tetragonal ordered Hg0.5Zn0.5S (P-4m2), free holes
functional: r²SCAN + spin-orbit coupling
remark: The undoped crystal's own electrons and holes change the coefficient by 10 μV/K or more up to 10¹⁸ per cm³ at 900 K, and the second set's often at heavier doping and lower temperature too. Those values hang on the gap, and on giving electrons and holes the same relaxation time. r2SCAN usually makes a gap too narrow. HSE06 gives these bands a gap of 1.54 eV
thermopower at 300 K for a doping level of 1e+18 cm⁻³: 523 μV/K
thermopower at 300 K for a doping level of 1e+19 cm⁻³: 328 μV/K
thermopower at 300 K for a doping level of 1e+20 cm⁻³: 148 μV/K
thermopower at 300 K for a doping level of 1e+21 cm⁻³: 53 μV/K

trigonal SbB2O4F (P32), free holes
functional: HSE06 + spin-orbit coupling
thermopower at 300 K for a doping level of 1e+18 cm⁻³: 665 μV/K
thermopower at 300 K for a doping level of 1e+19 cm⁻³: 467 μV/K
thermopower at 300 K for a doping level of 1e+20 cm⁻³: 272 μV/K
thermopower at 300 K for a doping level of 1e+21 cm⁻³: 100 μV/K

monoclinic Ag2HgGeTe3Se (Cm)
functional: r²SCAN+rVV10
silver phonon band centre: 79 cm-1
mercury phonon band centre: 54 cm-1
germanium phonon band centre: 177 cm-1
tellurium phonon band centre: 108 cm-1
selenium phonon band centre: 141 cm-1

C7H6CuIN4 (C2)
functional: r²SCAN + spin-orbit coupling
remark: The undoped crystal's own electrons and holes change the coefficient by 10 μV/K or more up to 10¹⁸ per cm³ at 900 K, and the second set's often at heavier doping and lower temperature too. Those values hang on the gap, and on giving electrons and holes the same relaxation time. r2SCAN usually makes a gap too narrow. HSE06 gives these bands a gap of 2.79 eV; The holes are so heavy that they may hop rather than move in bands, which the calculation assumes
intrinsic conductivity normalised by the scattering time τ along the axis of highest σ at 900 K: 0.00047 ×10¹⁸ per Ω m s
second-largest principal value of intrinsic σ/τ at 900 K: 0.00021 ×10¹⁸ per Ω m s
smallest eigenvalue of the σ/τ tensor at zero doping and 900 K: 8.8e-06 ×10¹⁸ per Ω m s

Ca4Se3S (P4/mmm), at 600 K
functional: r²SCAN+rVV10
κL,a: 6.7 W/m-K
lattice contribution to the b-axis thermal conductivity: 6.7 W/m-K
κ_lat (c axis): 4.9 W/m-K

monoclinic dysprosium tantalate (DyTaO4) (C2/c), at a temperature of 600 K
functional: r2SCAN meta-GGA
50% thermal conductivity accumulation frequency: 71 cm-1
90% thermal conductivity accumulation frequency: 381 cm-1

orthorhombic Rb2AgVS4 (Fddd), at a temperature of 300 K
functional: r²SCAN+rVV10
50% quantile of the κL-weighted phonon frequency distribution for a 100 nm grain size: 33 cm-1
90% quantile of the κL-weighted phonon frequency distribution for a 100 nm grain size: 101 cm-1

trigonal BaAlGeH (P3m1), at a temperature of 600 K
functional: r2SCAN meta-GGA
κL,a: 4.3 W/m-K
lattice contribution to the b-axis thermal conductivity: 4.3 W/m-K
κ_lat (c axis): 3.0 W/m-K